{"compound": "a 2-atom W cluster on Si(100)-(2×1), with one NH2 and one H on each dimer, and every NH2 on the same side of the row", "system": "lowest form found, including any reaction with the surface", "method": "r2SCAN+rVV10", "remark": "may include a change of the surface itself; an atom lies within the surface; the lowest form lies wholly beneath the top layer; it reacts with the surface, and a lower structure may well be missing", "shortest bond length to surface N [Å]": 2.49}